RhCo₃Al₁₀ (P6₃/mmc) by DFT (PBE) => magnetization M 0.0 μ_B/atom
chalcopyrite beryllium silicon nitride (I-42d), +2.4% uniaxial strain along [001], other dimensions held by DFT (PBE) => strain-induced change in total energy 5.838 meV atom⁻¹, tension-positive uniaxial stress 9.377 GPa
SnSiGe₂ (Pmm2), at 2 GPa by DFT (PBE) => a 4.116 Å, lattice parameter b 4.149 Å, c 5.853 Å, volumetric mass density 4.851 g/cm3, mean distance to the closest neighbouring atom 2.492 Å, minimum first-shell distance around Ge 2.450 Å
ScOBiS₂ (P4/nmm) by PBE+D3(BJ) => volumetric mass density 5.606 g/cm3, mean distance to the closest neighbouring atom 2.413 Å, a 3.773 Å, c 13.90 Å, average nearest-neighbor distance at the 4-coordinate Sc site 2.127 Å
Na2CoSnO4 (C2/m), +2% biaxial strain in the (001) plane, other dimensions held by r2SCAN meta-GGA => highest spin magnetic moment among all atomic sites 2.584 μB, strain-induced change in total energy 6.953 meV atom⁻¹, average in-plane normal stress (+ tensile, − compressive) 4.729 GPa
zirconium(IV) selenide (ZrSe₂), ultrathin sheet by PET-OMat-S (machine-learned potential) (remark: without LO-TO splitting) => highest Γ-point phonon frequency 249 1/cm
Mg₃ZnO₄ (Cmmm), +2.4% biaxial strain in the (001) plane by MACE-MPA-0 (machine-learned potential) => volume 10 Å³/atom
Cs₂PbSnCl₆ (P4/mmm) by DFT (PBEsol) => a 5.577 Å, c 11.14 Å, volumetric mass density 3.855 g/cm3, mean distance to the closest neighbouring atom 3.001 Å